First-principles data

Formula; Case; Theory; Remark; Energy of defect formation with the Fermi level at the gap centre [eV]; Equilibrium charge state for a mid-gap Fermi level [e]
cuprite (Cu2O); nickel interstitial defect, chemical potentials referenced to the elemental phases; rev-vdW-DF2 with HSE06 band edges; "a lower state may be missing; not checked against measurements"; 2.12; 0.00